Calculated properties

one O2 molecule on free-standing monolayer 1H-MoS2 with a vacancy of one Mo and three of its S neighbours (cut from the upper face) was studied in rev-vdW-DF2 on r2SCAN+rVV10 geometries (remark: r2SCAN+rVV10 missed its lab check on the few such cases measured; the defect has reconstructed, with an atom moved to another site; one such state, which may not be the lowest), where its energy relative to the free gas (dissociated and chemisorbed) equals -4.13 eV.